Computed values

LaScCu2Sn2 in P-3m1 by DFT-r2SCAN => permittivity at 633 nm (ε1) 5.6, permittivity at 633 nm (ε2) 16